First-principles data

- Y3Pd2Sn3 (Cmcm): r2SCAN meta-GGA permittivity at 633 nm (ε1) 2.5, permittivity at 633 nm (ε2) 15
- Mg6PdIn2 (P-62m): r2SCAN meta-GGA nearest neighbours (Mg–Pd) 2.68 Å, nearest neighbours (Mg–In) 3.03 Å